First-principles data

At the rev-vdW-DF2//r²SCAN+rVV10 level, the reaction [C4H4N]* + MoO2Cl2 → Cl* + [C4H4N]MoO2Cl at a full inhibitor layer of pyrrole (bound by pyrrole + OH* → C4H4N* + H2O; 2.7 per nm²) on amorphous Al2O3 with 7.2 OH per nm² (1.11 nm² cell) (remark: not checked against measurements; one patch of a glass that a learned potential made; the slab has a lower form) shows a transition-state energy (relative to the separated reactants) of 0.31 eV, an activation barrier (from the adsorbed state) of 1.27 eV and a reaction energy (from the separated reactants to the separated products) of 0.23 eV.
According to r²SCAN+rVV10, SiCl<sub>2</sub> on the (101) face of low-cristobalite SiO<sub>2</sub> bearing 4.9 single silanol groups per nm² (intact molecule, surface coverage 0.61 nm^-2) (remark: at best metastable, as a reacted form is lower in r2SCAN+rVV10) has a net Bader charge on the adsorbate of 0.04 e and a vacuum level shift on adsorption of 0.35 eV.
According to rev-vdW-DF2, an adlayer of dmap on Ni/Si-terminated NiSi(111) (1.16 nm² cell, dmap: 1-dimethylamino-2-propoxide) (remark: may be far too high, as forms that rebuild the surface were set aside) has a work function (5.2 per nm²) of 2.32 eV and a mean Bader charge per adsorbate (5.2 per nm²) of -0.79 e.
At the RPBE + a wind-force scattering model level, the jump of one host Si atom into a neighboring Si vacancy in MoSi2 [I4/mmm] (2.58 Å jump with fractional vector 0, 0, 0.33) (remark: the same calculation in r2SCAN missed its lab check; the scattering model may not suit this case; may be far off, as the crystal has few carriers; its sign is often wrong in transition metals) shows an electron-wind coefficient K, the wind's effective charge times the resistivity (negative if pushed along the electron flow) (current along the jump) of 32 μΩ cm.
According to DFT-r2SCAN, 1/3[-12-10](10-10) slip in InN (indium nitride) [P6<sub>3</sub>mc] (interplanar spacing at the slip plane 2.03 Å, 2% biaxial tensile strain in the slip plane) (remark: not checked against measurements) has a unstable stacking fault energy (relaxed only along the normal) of 1653 mJ/m², a fraction of the slip at the energy's maximum (relaxed only along the normal) of 0.5 and a greatest restoring stress (relaxed only along the normal) of 15.11 GPa.
At the DFT-r2SCAN level, Sr and Ge co-doped wurtzite AlN (12.5% and 12.5% of cation sites, respectively) (zero external stress, random alloy modelled by one Al<sub>36</sub>Sr<sub>6</sub>Ge<sub>6</sub>N<sub>48</sub> SQS) shows a longitudinal sound speed along c at open circuit of 9.07 km/s.
At the DFT (LDA) level, a parallel MoS<sub>2</sub> bilayer whose stacking order changes from AbA BcB to AbA CaC as one layer slides over the other (-1% equibiaxial strain, bottom-up stacking notation, uppercase anions) (remark: the same calculation in r2SCAN+rVV10 missed its lab check) shows a width of a shear domain wall (Frenkel-Kontorova model) of 3.67 nm.
According to r²SCAN+rVV10, a single Rh atom on free-standing graphene with a V4 pore formed by removing a C atom together with its three nearest neighbours, 6 rim atoms each capped by one H (remark: not checked against measurements; leaving the opening costs more) has a barrier to pass through the sheet from where it lands of 0.40 eV.
At the DFT-r2SCAN level, an In atom (bonded to 6 O at 2.09 to 2.40 Å) in non-crystalline In–Ga–Zn oxide with [In]:[Ga]:[Zn] = 5:1:3 (defect-free, melt-quenched sample 4) (remark: such values missed their lab check, which had only other elements; a learned potential made the glass) shows a quadrupole coupling C_Q of ¹¹⁵In of -292 MHz and a field-gradient asymmetry η of 0.68.
At the LAK on r²SCAN geometries level, interstitial H (charge 0; as H on metal; nearest metals Zn at 1.7 Å, In at 2.3 Å, Zn at 2.5 Å, Ga at 2.6 Å and Ga at 3.2 Å) in non-crystalline In–Ga–Zn oxide with [In]:[Ga]:[Zn] = 1:3:6 (remark: not checked against measurements; a learned potential made the glass; the structure isn't a minimum in HSE06; this form is never the stable one in HSE06) shows a standard deviation of the whole ESR pattern from In, Ga and H hyperfine splittings of 23.2 mT, a standard deviation of the whole ESR pattern from In, Ga and H hyperfine splittings (without the nucleus that adds most) of 14.2 mT and a participation ratio of the spin (as a share of a cell of about 150 atoms) of 0.038.
According to RPBE//rev-vdW-DF2, the reaction HCl* + O* → OH* + Cl* on Si-terminated MnP-type RhSi(011) (axes b < a < c) (remark: not checked against measurements) has a reaction energy (each species adsorbed separately) of -2.49 eV.
According to r²SCAN (VASP), N on As's site at the extrinsic stacking fault on (111) in GaAs [F-43m] (charge 0) has a relaxation volume (far from the fault) of -28.8 Å³.
At the r²SCAN+rVV10 level, the band of the bend of SiH bonded to Ge and two Si (2 modes per cell) at the reacting site before the step SiH2Cl* → SiH* + HCl(g) (at two bonded surface atoms (Ge-SiH2Cl and Ge-H)) on otherwise H-covered Si(110) (1.3 nm² cell) shows a harmonic wavenumber of the band's lowest mode of 623 cm-1 and a harmonic wavenumber of the band's highest mode of 633 cm-1.
At the DFT-r2SCAN level, Y-substituted wurtzite Al<sub>0.67</sub>Sc<sub>0.33</sub>N (8.33% cation-site substitution) (+3% biaxially strained (0001) film, disorder represented by a single Al<sub>28</sub>Sc<sub>16</sub>Y<sub>4</sub>N<sub>48</sub> SQS, concerted polarization flip through the flat-layered hexagonal structure) (remark: not checked against measurements) shows a switching barrier of 86.1 meV per formula unit and an energy of the reversed state relative to the start, with the dopants left in place of 2.7 meV per formula unit.
At the ωB97M-V/SMD//B3LYP-D4 with no outer waters level, the dication [Cu(OH)(H2O)5]²⁺ in water (octahedral, triplet) (remark: a ligand is largely a radical, so the oxidation state is only formal) shows an intrinsic atomic orbital charge on Cu of 1.48 e, a mean intrinsic atomic orbital charge per water ligand of 0.10 e, an intrinsic atomic orbital charge on the hydroxide ligand of 0.03 e, an intrinsic atomic orbital charge on the most positive H of 0.444 e and a spin population on Cu of 0.80.
According to r²SCAN+rVV10//rev-vdW-DF2, the H-elimination step cyclo[CCHCH<sub>2</sub>CH(O)CHCH]* → cyclo[CCHCHCH(O)CHCH]* + H* on an Ru(10-15) slab (remark: not checked against measurements) has a reaction energy (each species adsorbed separately) of -0.58 eV.
At the r²SCAN with HSE06 band edges level, a H<sub>i</sub> center in Aurivillius-phase strontium bismuth tantalate [Cmc2<sub>1</sub>] (remark: a lower state may be missing; a charge may not be stable; the host's gap is unsure) shows a transition level above valence band (+1/-1) of 3.73 eV and a transition level below conduction band (+1/-1) of 0.04 eV.
At the PBE0-D3(BJ)//ωB97X-D3(BJ) level, gaseous Mo(CO)2(PMe3)⁺ (doublet, cation of: dicarbonyl(trimethylphosphine)molybdenum) shows an electronic energy of the quartet relative to the doublet of 0.44 eV.
At the ωB97X-D3(BJ) level, gaseous TaF5(C2H4)⁻ (doublet, anion of: (ethylene)pentafluorotantalum) shows a largest F-Ta-F angle of 167 degrees.
According to scalar-relativistic r²SCAN, a free pair of neutral bromine and ruthenium atoms (lowest-energy electronic solution found) has a highest occupied orbital energy (1.3 Å apart) of -4.63 eV, a highest occupied orbital energy (1.4 Å apart) of -4.64 eV, a highest occupied orbital energy (1.5 Å apart) of -5.08 eV, a highest occupied orbital energy (1.6 Å apart) of -4.97 eV, a highest occupied orbital energy (1.8 Å apart) of -4.80 eV and a highest occupied orbital energy (2 Å apart) of -4.73 eV.
According to DFT-r2SCAN, a Ru<sub>Hf</sub> center in m-hafnia (M<sub>tot</sub> = 2 μ_B at q = 0, M<sub>tot</sub> = 1 μ_B at q = -1) (remark: such values missed their lab check) has a relaxation energy (charge 0, from the geometry of charge -1) of 0.77 eV, a Huang Rhys factor (charge 0, from the geometry of charge -1) of 14, an effective phonon energy (charge 0, along the 0/-1 configuration coordinate) of 44 meV, a relaxation energy (charge -1, from the geometry of charge 0) of 0.78 eV, a Huang Rhys factor (charge -1, from the geometry of charge 0) of 15 and an effective phonon energy (charge -1, along the 0/-1 configuration coordinate) of 44 meV.
According to a collision-limit estimate on ωB97M-V//PBE0-D3(BJ), the gas-phase reaction Os(CO)5 → Os(CO)4 + CO (remark: not checked against measurements; may be wrong, to judge by measurements) has a log10 of an upper bound on the high-pressure rate constant in s⁻¹ (200 °C) of -1.6, a log10 of an upper bound on the high-pressure rate constant in s⁻¹ (300 °C) of 1.8 and a log10 of an upper bound on the high-pressure rate constant in s⁻¹ (400 °C) of 4.2.
At the r²SCAN+rVV10 on rev-vdW-DF2 geometries level, an ordered monolayer of the carboxylic acid C9H18O2 (R-COOH → RCOO* + ½ H2, R = octyl) on pristine Ta(110) (areal density 3.72 nm⁻², 2-molecule supercell) (remark: this kind of calculation missed its lab check; such changes were mostly too negative; a carboxylate has bent over, and binds through its carbon too) shows a change in work function on coating of -1.51 eV.
According to r²SCAN ΔSCF, an O atom (of a hydroxyl; neighbours In at 2.10 Å (which has 4 O), In at 2.26 Å (6 O); H at 0.979 Å; 0.98 Å from the defect) at interstitial H (charge +1; as a hydroxyl; nearest metals Zn at 2.5 Å, Zn at 2.6 Å, In at 2.6 Å, In at 2.6 Å and In at 2.8 Å) in amorphous In-Ga-Zn oxide (In:Ga:Zn = 5:1:6) (remark: a learned potential made the glass; without the cell's charged background, about 0.2 eV higher per unit of positive charge) has a core-level O 1s binding-energy shift (relative to its element's mean in the defect-free film) of 1.82 eV.
According to transition-state theory on r²SCAN+rVV10, the reaction C4H7O* → C3H7* + CO* at a full inhibitor layer of butanoic acid (bound by nPrCOOH → C4H7O* + O* + ½ H2; 4.0 per nm²) on bare W(110) surface (cell footprint 1.48 nm²) (remark: this method missed its lab check on layers' densities and losses; the products may lie far above their lowest places) has a log10 of the reverse rate constant in s⁻¹ (250 °C) of 12.3.
According to scalar-relativistic CCSD(T), a free pair of neutral chromium and nickel atoms (most stable electronic state found, E = 0 for the dissociated atoms) (remark: not checked against measurements) has an interaction energy (0.6 Å apart) of 571.2 eV, an interaction energy (0.7 Å apart) of 312.6 eV, an interaction energy (0.8 Å apart) of 181.3 eV, an interaction energy (0.9 Å apart) of 108.2 eV, an interaction energy (1 Å apart) of 64.21 eV and an interaction energy (1.1 Å apart) of 37.81 eV.
At the PBE0-D3(BJ)//ωB97X-D3(BJ) level, electron-attachment-induced fragmentation of gaseous Pt(OH) into OH⁻ and a neutral platinum atom (remark: not checked against measurements; a ground state's spin is unsure) shows a thermochemical threshold energy at 0 K of 1.38 eV.
According to PBE0-D3(BJ)/SMD//B3LYP-D4 with no outer waters and a literature proton hydration energy, [PtCl5(OH)]²⁻(aq) + Cl⁻(aq) + H⁺(aq) ⇌ [PtCl6]²⁻(aq) + H2O (remark: not checked against measurements, and ωB97M-V/SMD's mean absolute error on binding constants is 8.1 log units) has a log10 of the equilibrium constant at 25 °C of 14.6.
According to r²SCAN+rVV10//rev-vdW-DF2, chd adsorbed on Rh(111) precovered with 1.9 acac per nm² (1.57 nm² cell, acac: acetylacetonate, chd: 1,3-cyclohexadiene) (remark: the same calculation in rev-vdW-DF2 missed its lab check on clean surfaces; the slab's lower magnetic state isn't used) has an adsorption energy (negative if bound) of -2.41 eV.
At the DFT-r2SCAN level, Sc on Si's site next to interstitial C in 4H-SiC [P63mc] (4H polytype, charge -2, Cs symmetry, atom: the defect's C, with 1 C, 2 Si and 1 Sc as neighbours) shows an on-site force constant (stiffest axis, with all other atoms held) of 62.5 eV/Å², an on-site force constant (middle axis, with all other atoms held) of 19.8 eV/Å² and an on-site force constant (softest axis, with all other atoms held) of 14.7 eV/Å².
According to RPBE//rev-vdW-DF2, SiH<sub>2</sub>Cl<sub>2</sub>* → SiHCl<sub>2</sub>* + H* on the Si-terminated C54-TiSi<sub>2</sub>(111) surface (remark: no saddle, as the path falls straight to the products; the top lies below the separated reactants or products) has an energy of the proposed path's top relative to the gas-phase reactant of 0.23 eV.
According to r²SCAN+rVV10, the tetragonal P42/nmc phase of HfO<sub>2</sub> with Si on 3.12% of the cation sublattice and charge-uncompensated vacancies on 1.56% of the O sublattice (zero external stress, random alloy modelled by one Hf<sub>31</sub>SiO<sub>63</sub> SQS) (remark: not checked against measurements) has a shortest edge of the pseudocubic cell of 5.039 Å, a middle edge of the pseudocubic cell of 5.040 Å and a longest edge of the pseudocubic cell of 5.169 Å.